DFT results

formula & symmetry & functional & density of states at the Fermi level [per eV per atom] \\
\hline
tetragonal Ag3In & I4/mmm & DFT-r2SCAN & 0.29 \\
tetragonal ScAu8 & I4/mmm & DFT-r2SCAN & 0.39 \\
monoclinic ZnTi5N6 & C2/m & DFT-r2SCAN & 0.36 \\
tetragonal ZrFeIr4Zn2 & P4/mmm & DFT-r2SCAN & 0.20 \\
tetragonal ZrTa2Al & P4mm & DFT-r2SCAN & 0.70 \\
BaLa7Mn8O24 & Pm-3m & r2SCAN+U & 0.074 \\
Ag2CuCl6 & P21/c & r2SCAN+U+rVV10 & 0.054 \\
tetragonal Pd2PtAl & I4/mcm & DFT-r2SCAN & 0.56 \\